DFT results

Within mBJ, a neutral Al-on-Bi antisite in rhombohedral BiAlO3 (space group R3c) (40-atom cell) is found to have a calculated largest gap near E_F of 3.940 eV and a calculated E_gap (HOMO-LUMO) of 3.940 eV. A neutral Hf monovacancy in vacancy-ordered double perovskite Cs₂HfCl₆ (36-atom cell, from the pure elements) was studied in GGA-PBE (remark: doubtful: it includes the strain energy of another functional's geometry), where its formation energy equals 12.95 eV. Within DFT-LDA, HfZrN2 (space group P-6m2) is found to have a density of states within about 0.4 eV of the Fermi energy of 0.245 states/eV per atom. A neutral S antisite on the Se site in orthorhombic Cd₃S₂Se (space group Imm2, No. 44) (30-atom cell) was studied in HSE06@PBE, where its calculated largest gap near E_F equals 1.799 eV and its calculated E_gap (HOMO-LUMO) equals 1.799 eV. Within GGA-PBEsol, a neutral C interstitial in Ta5NbN6 (space group Pm) (24-atom cell) is found to have a density of states within about 0.4 eV of the Fermi energy of 0.154 states/eV per atom. Within HSE06@PBE, the (112̄0) trigonal MgCdZnTe₃ surface (space group P3m1, No. 156) (9.1 Å film) is found to have a calculated smallest direct gap of 2.474 eV. the (100) C11b NbSi₂ surface (8.2 Å film) was studied in GGA-PBEsol, where its calculated bandgap energy equals 0.00 eV. Experimentally, bulk NbSi2 (P6222) has a band gap of 0 eV (a metal, no gap). A (110) film of ScTaGaAl (about 7 Å thick (on the ordered crystal's own axes)) was studied in GGA-PBEsol, where its density of states within about 0.2 eV of the Fermi energy equals 0.944 states/eV per atom. Within DFT-LDA, triclinic ScInSiGeO₇ (space group P1, No. 1) is found to have a volume per atom of 11.9 Å3/atom. A neutral Ga-on-Sb antisite (next to 2 Al and 2 Ga) in Ga7AlP6Sb2 (space group Pm) (32-atom cell) was studied in GGA-PBEsol (remark: doubtful: the moment doesn't fit the electron count, so bands are partly filled on this k-mesh), where its net magnetic moment of the simulation cell (spin only) equals 0.663 μB and its maximum site-projected spin moment equals 0.092 μB. Within GGA-PBEsol, monoclinic LaYSc₂O₆ (space group Cm, No. 8) is found to have a m_h* (harmonic average over directions) of 1.797 m0. Within GGA-PBEsol, the neutral H interstitial in monoclinic W₂Mo₂Ge₃Si₅ (space group Pm, No. 6) (24-atom cell, from the pure elements) is found to have a formation energy of 1.08 eV.